Computed values

Within PBE0-D3(BJ), the gas-phase reaction InH2I → InH + HI is found to have an imaginary frequency of the transition state (absolute value) of 632 cm^-1, a transition-state In-H bond length (bond being broken) of 1.806 Å, a transition-state In-I bond length (bond being broken) of 3.150 Å and an interatomic distance between iodine and hydrogen in the transition state, for the bond that forms of 2.024 Å.

One boron atom captured by a single vacancy in rhodium metal (No. 225) (vacancy creation plus B insertion beside 5 Rh, B2H6 dissociating to supply B and give off H2) was studied in PBEsol on rescaled r2SCAN geometries (remark: not checked against measurements), where its solution energy without ZPE correction equals 1.28 eV and its energy of solution corrected for zero-point vibrations using r2SCAN frequencies equals 0.93 eV.

Within r2SCAN meta-GGA, an O atom (bonded to 2 In, 1 Ga and 1 Zn; to 2 In and 1 Ga without the defect; 2.44 Å from the defect) at an O vacancy holding one H (charge -1; as H on metal; the missing O was bonded to 1 In and 2 Ga; nearest metals In at 1.6 Å, Ga at 1.7 Å, Ga at 2.0 Å, Zn at 3.4 Å and In at 3.8 Å) in amorphous In-Ga-Zn-O (In:Ga:Zn = 1:2:1) (remark: not checked against measurements; a learned potential made the glass; metals trap two of the electrons, and in HSE06 such forms are almost never as stable as charge +1; without the cell's charged background, about 0.2 eV higher per unit of positive charge; with the core hole its sign may differ) is found to have an initial-state ΔBE(O 1s) vs. the O mean in the defect-free film of -0.38 eV and an initial-state O 1s core-level binding energy shift relative to the same atom in the defect-free structure of 0.27 eV.

Hf-site Cr (Cr_{Hf}) in monoclinic hafnia (No. 14) (spin magnetic moments of 2 and 1 μB in charge states +2 and +1, respectively) was studied in r2SCAN + one-dimensional multiphonon theory with HSE06 coupling (remark: the same atoms are lower as another defect; the spin is unsure; one charge would lose its carrier to a band; the host also self-traps holes; from an extrapolated curve; such values missed their lab check badly, and real capture can be far faster), where its direct multiphonon-emission cross section for valence-band hole capture at 300 K, q = +1 equals 8.3e-24 cm².